Calculated properties

Formula; Space group; Case; Method; Remark; Result
AgAlTe2; R-3m; -; PBEsol; -; softest optical mode frequency at q = 0 (negative if unstable) 40.47 cm^-1
CdGa2SnAs4; I-42m; -; PET-MAD-S 1.6 (machine-learned potential); -; B0 58 GPa
LiCuIn2Te4; I-4; -; PET-OMat-S (machine-learned potential); -; average volume per atom 32 Å³ per atom
KNaCa2Br6; R3; fixed KNaSr2Br6 cell; HSE06; without LO-TO splitting; highest phonon wavenumber at q = 0 (without LO–TO splitting) 182 cm^-1